First-principles data

r2SCAN predicts that CeCoAl4 in Pmma, #51 has a Ce 5d orbital occupancy per atom of 2.5, a centroid of the occupied Ce 5d PDOS (E_F = 0) of -2.69 eV, a Ce 4f orbital occupancy per atom of 1.1, a centroid of the occupied Ce 4f PDOS (E_F = 0) of -0.48 eV, a Co 3d orbital occupancy per atom of 8.1 and a centroid of the occupied Co 3d PDOS (E_F = 0) of -2.16 eV.
r2SCAN predicts that Ca3Si5 in Fdd2, #43 has an imaginary part of the interband dielectric function at 0.5 eV of 34, an imaginary part of the interband dielectric function at 0.75 eV of 28, an imaginary part of the interband dielectric function at 1 eV of 23, an imaginary part of the interband dielectric function at 1.25 eV of 16, an imaginary part of the interband dielectric function at 1.5 eV of 19 and an imaginary part of the interband dielectric function at 2 eV of 15.
r2SCAN gives Yb3TaO6 in C2/m, #12 a magnetic moment of 0.1 μB per atom.
r²SCAN+U gives Rb4NaPu3O8 in C2/m, #12 an E_VBM − E_VBM(opposite spin) of 2.59 eV and an onset of opposite-spin states above the bottom of the conduction band of 1.40 eV.
r2SCAN predicts that luzonite Ga0.75Al0.25As in P-43m, #215 has an average partial charge on gallium by Bader partitioning of 0.77 e, an average partial charge on aluminum by Bader partitioning of 2.08 e and an average partial charge on arsenic by Bader partitioning of -1.10 e.
r2SCAN gives Rb2NaPdF6 in I4/mmm, #139 an electron density-of-states effective mass of 2.9 mₑ, an effective conduction band density of states (300 K) of 1.2e+20 per cm³, a spacing of the two lowest conduction bands in the spin channel of the CBM of 0.53 eV, a hole effective mass m_p* of 15 mₑ, a DOS effective mass m*_DOS (holes) of 13 mₑ and a 300 K effective density of valence-band states N_V of 1.1e+21 per cm³.
r2SCAN predicts that FeCo3 in Fm-3m has a N(E_F) of 0.89 per eV per atom.
r2SCAN predicts that BaMnCoP2 in I-4m2 has a V/N of 19 Å³/atom.
r2SCAN gives Ca3Ni6Sb4As2 in Immm, #71 a formation enthalpy of -0.6 eV atom⁻¹.
r2SCAN predicts that ordered Ba0.5Ca0.5PtSn2 in Amm2, #38 has a magnitude of C_Q(Ca) of 1.65 MHz and a highest-frequency Ca NQR line of 0.330 MHz.
r2SCAN predicts that Ba3Pd2In9 in Immm has a real relative permittivity (n² − k²) at 633 nm of -3.1 and an ε″(633 nm) of 19.
r²SCAN+SOC predicts that Ba2(H2PO3)2(C2O4) in C2/c, #15 has a spin splitting of the valence band of 0.00 meV, a valence-band spin-splitting coefficient α of 0.00 eV Å, a spin-orbit-induced spin splitting in the conduction band of 0.00 meV and a spin-splitting strength α in the conduction band of 0.00 eV Å.
r2SCAN gives Fe2IrO6 in P42/mnm, #136 a Curie-Weiss temperature θ_CW of 687 K.
r²SCAN+U predicts that V12O29 in P-1, #2 has a formation enthalpy of -2.3 eV atom⁻¹.
r2SCAN predicts that Ca13Nb3Si8O36 in P1, #1 has a bulk modulus of 102 GPa.
r²SCAN+U predicts that K3WF8 in Cmc21, #36 has an energy above the ground-state hull of 0.0 meV per atom and a ρ of 4.11 g/cm³.